First-principles data

As2 Br2 Hg1 In2 (C2), [001]–[010] shear strain: +3.38% / PW91 / conduction-band effective mass: 0.23 m₀